Computed values

Q: What does hybrid DFT (HSE06) give for tetragonal MgZr2Ti (space group P4/mmm, No. 123) (remark: doubtful: it includes the strain energy of another functional's geometry)?
A: The heat of formation is 0.01 eV/atom.

Task: estimate the DFT (PBEsol) result for tetragonal MgIn4Ga4 (space group I4/mmm, No. 139).
Answer: heat of formation 0.01 eV/atom

Q: What does DFT (r2SCAN) give for orthorhombic BaSr3Ir2O8 (space group Amm2, No. 38)?
A: The heat of formation is -2.17 eV/atom.

Task: estimate the MACE-MPA-0 (machine-learned potential) result for hexagonal Ti3Pd2PtIn3 (space group P-62m, No. 189).
Answer: heat of formation -0.44 eV/atom